DFT results

optB86b-vdW on r2SCAN geometries gives a vanadium-on-Rh substitution in RhSi (Pnma, orthorhombic) (Δμ_i ≤ 0 and vacancy E_f ≥ 0 as the only bounds on the rich limits, no limits from other compounds) (remark: not checked against measurements) a solution energy (Rh-rich, V from bulk V) of 1.48 eV and a solution energy (Si-rich, V from bulk V) of -0.09 eV. ωB97M-V/SMD//B3LYP-D4 predicts that aqueous-phase scission of the silicon–oxygen bond in SiF₃-OSi(OH)₃ (a molecular model for SiO₂) by the OH⁻ ion (no added explicit waters, c(etchant) = 1 mol dm⁻³, via an associative pathway) (remark: this method missed its lab check; with so few waters the barrier may be far off) has a Gibbs energy barrier at 25 °C (largest rise from the reactants or any minimum reached first) of 86.7 kJ/mol and a log10 of the Eyring rate per bond in s⁻¹ (25 °C, 1 mol/L of etchant) of -2.4. LC-ωPBE-D3(BJ)/SMD//B3LYP-D4 gives the aqueous reaction NH2OH + H16O2Si10 (SMILES O[Si]1(O)[SiH]2[SiH2][SiH]3[SiH2][SiH]([SiH2]2)[SiH2][SiH]1[SiH2]3) → H19NO3Si10 (SMILES NO[Si](O)(O)[SiH]1[SiH2][SiH]2[SiH2][SiH2][SiH2][SiH]([SiH2]2)[SiH2]1) (un-ionized molecules at 1 M in pure water, without explicit solvation) (remark: checked against only a few measurements) a Gibbs energy of reaction at 25 °C of -50.4 kJ/mol. harmonic transition-state theory on RPBE//rev-vdW-DF2 gives the reaction Co(acac)2* → Co(CH3C(O)CHC(CH2)O)(acac)* + H* on Co/Si-terminated CoSi(100) precovered with 1.9 acac per nm² (1.56 nm² cell, acac: acetylacetonate) (remark: may be too fast, as any rise to the separated fragments isn't counted; the reactant is unbound in this method, so this means little) a log10 of the forward rate constant in s⁻¹ (200 °C) of -13.1, a log10 of the forward rate constant in s⁻¹ (300 °C) of -8.8 and a log10 of the forward rate constant in s⁻¹ (400 °C) of -5.7.